DFT results

| compound | symmetry | case | functional | remark | result |
|---|---|---|---|---|---|
| Al$_{4}$TaTi | I-4m2 | Cd incorporated on the Al sublattice (next to 8 Al and 4 Ti), 1 out of 16 | DFT (r2SCAN) | - | density of states within about 0.4 eV of the Fermi level 0.461 states/eV per atom |
| In$_{4}$AuPd$_{15}$ | P4/mmm | neutral Au-on-In antisite (site 2 of 2), 40 atoms per supercell | SG4 | - | density of states within about 0.4 eV of the Fermi level 0.913 states/eV per atom |
| Zn$_{2}$AuMg | I4/mmm | - | vdW-DF-cx | - | density of states within about 0.4 eV of the Fermi level 0.235 states/eV per atom |
| HfTi4C5 | I4/mmm | - | mTASK | - | density of states within about 0.4 eV of the Fermi level 0.115 states/eV per atom |
| Sn$_{4}$TaTi | I4/mcm | - | r²SCAN+SOC | - | density of states within about 0.4 eV of the Fermi level 0.567 states/eV per atom |
| AlCuNi$_{2}$ | I4/mmm | Ga incorporated on the Al sublattice, 1 out of 8 | DFT (PBEsol) | - | density of states within about 0.4 eV of the Fermi level 0.407 states/eV per atom |
| A15 Nb$_{3}$Si | Pm-3n | Sn incorporated on the Nb sublattice, 1 out of 24 | r²SCAN+D3(BJ)-ATM | - | density of states within about 0.4 eV of the Fermi level 0.781 states/eV per atom |
| CrPtPd6 | P4/mmm | Au substituting for Pt, 1 in 4 | mBEEF | - | density of states within about 0.4 eV of the Fermi level 1.202 states/eV per atom; spin polarisation near the Fermi level 39.30 %; largest spin moment on one atom 3.525 μB |
| Ga$_{4}$Cu$_{3}$PdY$_{2}$ | P-4m2 | - | DFT (r2SCAN) | - | density of states within about 0.4 eV of the Fermi level 0.458 states/eV per atom |
| Hf$_{5}$Si$_{3}$ | P6$_{3}$/mcm | Cu incorporated on the Si sublattice, 1 out of 12 | r²SCAN+rVV10 | - | density of states within about 0.4 eV of the Fermi level 0.474 states/eV per atom |
| TaRuCoAl | F-43m | - | DFT (r2SCAN) | - | density of states within about 0.4 eV of the Fermi level 0.344 states/eV per atom; spin polarisation near the Fermi level 96.70 %; largest spin moment on one atom 1.165 μB |
| Sr2TiAlO6 | Fm-3m | Ba substituting for Sr, 1 in 8 | hybrid DFT (HSE06) | - | density of states within about 0.4 eV of the Fermi level 0.368 states/eV per atom |
| Sn$_{4}$Cu$_{6}$Ag$_{5}$Ni | Pm | neutral Sn vacancy (next to 8 Ag and 4 Cu), 32 atoms per supercell | vdW-DF3-opt2 | - | density of states within about 0.4 eV of the Fermi level 0.343 states/eV per atom |
| NiRhNb | Amm2 | Ti incorporated on the Nb sublattice (next to 2 Nb, 4 Ni and 6 Rh), 25% Ti-doped | r²SCAN+rVV10 | - | density of states within about 0.4 eV of the Fermi level 0.648 states/eV per atom |
| Au$_{4}$Ti$_{3}$Zr | P4mm | Nb incorporated on the Zr sublattice, 1 out of 4 | r²SCAN+SOC | - | density of states within about 0.4 eV of the Fermi level 0.541 states/eV per atom |
| AlWMoTa | I4/mmm | - | DFT (PBEsol) | - | density of states within about 0.4 eV of the Fermi level 0.895 states/eV per atom; shear modulus (Hill average) 62.71 GPa; Young's modulus (Hill average) 170.9 GPa; highest zone-centre vibration of the computed cell 333.0 cm⁻¹; energy of mixing from Ta2WAl and Mo2WAl in the P4/mmm structure 45.94 meV/atom; Poisson's ratio (Hill average) 0.362 |
| Ni$_{6}$CoGe$_{4}$ | P3m1 | neutral Ge self-interstitial, 33 atoms per supercell | DFT-LDA | doubtful: the average over energy may be far from the value at the Fermi level itself, and can even change the other way | density of states within about 0.4 eV of the Fermi level 0.542 states/eV per atom |
| Hf4Ti3CN6 | R3m | Sn substituting for Ti (site 1 of 3), 16.7% Sn | DFT (PBEsol) | - | density of states within about 0.4 eV of the Fermi level 0.298 states/eV per atom |
| Mo$_{2}$SrSi$_{2}$C | P4/mmm | neutral H at an interstitial site, 24 atoms per supercell | hybrid DFT (HSE06) | - | density of states within about 0.4 eV of the Fermi level 0.283 states/eV per atom |
| Ni$_{3}$Fe$_{5}$B$_{4}$ | Amm2 | neutral Fe vacancy (site 4 of 4), 36 atoms per supercell | HSE12s | - | density of states within about 0.4 eV of the Fermi level 0.241 states/eV per atom; spin polarisation near the Fermi level -13.20 %; net spin moment of the cell 46.77 μB; largest spin moment on one atom 3.420 μB |
| Mo$_{3}$S$_{3}$I | R-3 | - | vdW-DF-C09 | - | density of states within about 0.4 eV of the Fermi level 0.584 states/eV per atom |
| PdPt$_{2}$Y | P4/mmm | neutral Y vacancy, 32 atoms per supercell | hybrid DFT (HSE06) | - | density of states within about 0.4 eV of the Fermi level 0.600 states/eV per atom |
| CaHfCu4Al2 | P-6m2 | - | AM05 | - | density of states within about 0.4 eV of the Fermi level 0.436 states/eV per atom |
| Rh$_{3}$Zr$_{2}$Si | R-3m | neutral N at an interstitial site, 24 atoms per supercell | DFT (PBEsol) | - | density of states within about 0.4 eV of the Fermi level 0.596 states/eV per atom |
| Bi$_{2}$CuZr$_{6}$ | P-62m | Pb incorporated on the Bi sublattice, 25% Pb-doped | vdW-DF3-opt2 | - | density of states within about 0.4 eV of the Fermi level 0.944 states/eV per atom |
| MgHfZn11 | P-1 | Li substituting for Zn (site 5 of 7), 1 in 22 | DFT (PBEsol) | - | density of states within about 0.4 eV of the Fermi level 0.249 states/eV per atom |
| AlMoW$_{2}$ | P4$_{2}$/mmc | In incorporated on the Al sublattice, 1 out of 8 | hybrid DFT (HSE06) | - | density of states within about 0.4 eV of the Fermi level 0.335 states/eV per atom |
| SnRhLu | P31m | - | DFT (r2SCAN) | - | density of states within about 0.4 eV of the Fermi level 0.517 states/eV per atom |
| ZrHfCTe | P6$_{3}$mc | neutral C self-interstitial, 32 atoms per supercell | DFT (PBEsol) | - | density of states within about 0.4 eV of the Fermi level 0.286 states/eV per atom |
| Sr2Pd4InAs3 | C222 | - | DFT (r2SCAN) | - | density of states within about 0.4 eV of the Fermi level 0.512 states/eV per atom |
| W$_{4}$VTiN$_{6}$ | Pm | neutral C at an interstitial site, 24 atoms per supercell | hybrid DFT (HSE06) | - | density of states within about 0.4 eV of the Fermi level 0.281 states/eV per atom |
| AlGa$_{3}$Sr$_{2}$ | P-6m2 | neutral Al self-interstitial, 24 atoms per supercell | PBEsol+D3 | - | density of states within about 0.4 eV of the Fermi level 0.454 states/eV per atom |